Computed values

O_i near the a-HfO2/a-In2O3 interface, a-HfO2 side, 3.0 Å from interface 2, nearest neighbors 3 Hf and 1 O (q = 0), 3 Hf (q = -2) by HSE06 hybrid DFT (remark: one site in one model; a metastable level; this method missed its lab check) => defect level (-1/-2) above E_V of a-In2O3 1.37 eV, thermodynamic transition level (-1/-2), energy below the conduction band minimum of amorphous In2O3 0.67 eV, defect level (-1/-2) above E_V of a-HfO2 1.39 eV, thermodynamic transition level (-1/-2), energy below the conduction band minimum of amorphous HfO2 4.17 eV